Computed values

compound & symmetry & theory & result \\
\hline
orthorhombic GaAl$_{2}$N$_{3}$ & Cmc2$_{1}$, #36 & r²SCAN & bulk modulus B$_{0}$ 206 GPa \\
hexagonal HfTi$_{3}$ & P6/mmm, #191 & r²SCAN & elastic shear modulus 63 GPa; E 157 GPa \\